Calculated properties

* a-InGaZnO₄, Zn atom (bonded to 4 O; 3.54 Å from the defect) at interstitial H (charge -1; as H on metal; nearest metals Zn at 1.6 Å, Ga at 1.7 Å, Zn at 3.0 Å, Zn at 3.2 Å and Ga at 3.3 Å): r2SCAN (remark: not checked against measurements; a learned potential made the glass; usually not the lowest form at this charge; without the cell's charged background, about 0.2 eV higher per unit of positive charge; with the core hole its sign may differ) initial-state zinc 1s core-electron binding energy minus its mean value in the film without defects 0.04 eV, initial-state zinc 1s core-electron binding energy minus that of the same atom without the defect 0.03 eV